First-principles data

amorphous InGaZnO4 of low density (4.75 g/cm³), O atom (neighbours Zn at 1.99 Å (which has 3 O), Zn at 2.05 Å (3 O), In at 2.16 Å (5 O), In at 2.17 Å (5 O); 2.8 Å from the defect) at an O vacancy (charge 0; the missing O was bonded to 1 In and 3 Zn; nearest metals Zn at 1.6 Å, In at 1.6 Å, Zn at 2.3 Å, Zn at 3.0 Å and Zn at 3.1 Å), 1 eV broadening, energy scale calibrated to ZnO's measured peak; r²SCAN with half a core hole (remark: such values missed their lab check; a learned potential made the glass; includes a lasting rearrangement of the glass); oxygen K-edge XAS onset (0.25 Mb cross-section threshold): 531.68 eV; O K-edge XAS centroid (528–548 eV): 538.50 eV; X-ray absorption peak energy E_p (O K edge, 1st of 3 peaks): 533.2 eV; E_peak (O K-edge XAS, 2nd of 3 peaks): 536.1 eV; energy of the 3rd of 3 peaks in the O K-edge XAS spectrum: 539.9 eV